{"formula": "AlGaYN3", "sg": "P3m1", "xc": "DFT (PBEsol)", "lowest q = 0 optical phonon frequency ν_opt (minus sign if imaginary) [cm⁻¹]": 63.32, "direction-averaged optical dielectric constant": 6.619}